DFT results

r²SCAN+rVV10 gives Lu$_{2}$Pd$_{2}$Pb (Cmmm) a net magnetic moment μ of 0.0 μB/atom.